| Formula | Case | Theory | Remark | Initial-state chemical shift of the In 1s binding energy from its mean in the defect-free film [eV] | Initial-state ΔBE(In 1s) vs. the same atom without the defect [eV] |
|---|---|---|---|---|---|
| a-In–Ga–Zn–O with cation ratio In:Ga:Zn = 3:2:1 | In atom (with a share of the trapped electrons; neighbours O at 2.27, 2.29, 2.31 and 2.42 Å; nearest metal Ga at 2.85 Å; 1.67 Å from the defect) at an O vacancy holding one H (charge -1; as H on metal; the missing O was bonded to 1 In, 1 Ga and 1 Zn; nearest metals In at 1.7 Å, Ga at 1.8 Å, Ga at 2.7 Å, Ga at 3.1 Å and In at 3.7 Å) | r2SCAN | not checked against measurements; a learned potential made the glass; metals trap two of the electrons, and in HSE06 such forms are almost never as stable as charge +1; includes a lasting rearrangement of the glass; without the cell's charged background, about 0.2 eV higher per unit of positive charge; with the core hole its sign may differ | 0.45 | 0.19 |